r2SCAN meta-GGA run on BaO3 (space group Aea2) finished: cell volume per atom = 16.7 Å³ per atom
BEEF-vdW run on tetragonal Pd12Ag3Cu (space group P4/mmm, no. 123), neutral silver-on-palladium antisite defect (site 5 of 5), 32-atom cell, from the pure elements (remark: doubtful: it includes the strain energy of another functional's geometry) finished: defect formation energy = 0.04 eV
BEEF-vdW run on MoIr5Al4 (space group P4/mmm), (101) surface, 11.4 Å film finished: theoretical energy gap = 0.00 eV
r2SCAN meta-GGA run on orthorhombic SrGa4O7 (space group Pmn21, no. 31), neutral gallium-site vacancy (site 1 of 2), 48-atom cell finished: total magnetic moment per cell = 1 μ_B, maximum local spin moment = 0.732 μ_B
HSE06 hybrid DFT run on SrAu2In (space group R-3m) finished: average DOS within approximately ±0.4 eV of the Fermi level = 0.390 states/eV per atom
r2SCAN meta-GGA run on tetragonal YSc4Ir5 (space group P4/mmm, no. 123) finished: cell volume per atom = 17.2 Å³ per atom
TM run on Ti10Ge3Si3 (space group P-62m) finished: average DOS within approximately ±0.4 eV of the Fermi level = 0.710 states/eV per atom
DFT (PBEsol) run on tetragonal Ca2LaAgF8 (space group I4/mmm, no. 139), strontium on the calcium site, 1 in 4 finished: substitutional energy = -0.03 eV
r2SCAN meta-GGA run on tetragonal BaZrO3 (space group I4/mcm, no. 140), bromine on the oxygen site (6-fold site), 1 in 24 finished: substitutional energy = 5.93 eV
DFT (PBEsol) run on monoclinic Sc2FeZnC (space group C2/m, no. 12) finished: average DOS within approximately ±0.4 eV of the Fermi level = 0.405 states/eV per atom
PET-MAD-S 1.6 (machine-learned potential) run on cubic Ti2C (space group Fd-3m, no. 227), neutral carbon-site vacancy, 24-atom cell, Ti-rich finished: defect formation energy = 0.91 eV
r2SCAN meta-GGA run on Sc3CoIn2 (space group P4/mmm) finished: unit-cell edge length a = 3.281 Å, lattice parameter c = 11.25 Å
r2SCAN meta-GGA run on zircon-type BiVO4, rhenium on the bismuth site, 1 in 6 finished: total magnetic moment per cell = 2 μ_B, maximum local spin moment = 1.834 μ_B
HSE06 hybrid DFT run on orthorhombic SrCaPb (space group Pnma, no. 62) finished: theoretical max. energy gap near EF = 0.644 eV, theoretical energy gap between occupied and unoccupied states = 0.644 eV
r2SCAN meta-GGA run on monoclinic Y4SiAsS2 (space group P2/m, no. 10), tin on the silicon site, 1 in 4 finished: average DOS within approximately ±0.4 eV of the Fermi level = 0.223 states/eV per atom
PET-OMat-S (machine-learned potential) run on Mn2Ga3 (space group P4/m), Zn substituting for Ga (next to 8 Ga and 4 Mn), 1 in 18 finished: substitutional energy = -0.09 eV